r2SCAN meta-GGA gives orthorhombic TmRuSi [Pnma] a resistivity times mean free path along worst axis of 28.8 ×10⁻¹⁶ Ω m².